| compound | space group | method | result |
|---|---|---|---|
| Pd3NbTi4 | P4/mmm | r2SCAN | shortest Ti–Pd bond length 2.72 Å; shortest Ti–Nb bond length 2.79 Å |
| UB4 | P4/mbm | r2SCAN | first-neighbor distance r(B–B) 1.61 Å; shortest U–B bond length 2.71 Å |